Calculated properties

Task: estimate the GGA-PBEsol result for Fe-site Pt in FeCo2 (space group P-3m1, No. 164) (25% Pt doping).
Answer: density of states within about 0.4 eV of the Fermi level 1.095 states/eV per atom, spin polarisation near the Fermi level -49.14 %, net spin moment of the cell 20.95 μB and largest spin moment on one atom 2.425 μB

Q: What does SevenNet-l3i5 (machine-learned potential) give for the HfNbCN (11-20) surface (space group P3m1, No. 156) (film 4.6 angstroms in thickness)?
A: The surface energy is 2.61 J/m2.

Q: What does GGA-PBEsol give for the CdHgSe2 (11-20) surface (space group P3m1, No. 156) (film 6.5 angstroms in thickness)?
A: The mean distance to the nearest neighbour is 2.593 Å, the distance between the film's outermost nuclei is 4.671 Å and the shortest distance between two atoms is 2.562 Å.

Task: estimate the PET-OMAD-S (machine-learned potential) result for Ti2AuCu (space group P4mm).
Answer: shear modulus (Hill average) 66.65 GPa, Young's modulus (Hill average) 172.8 GPa, elastic constant C11 184.7 GPa, elastic constant C12 129.5 GPa, elastic constant C13 105.0 GPa and elastic constant C33 221.9 GPa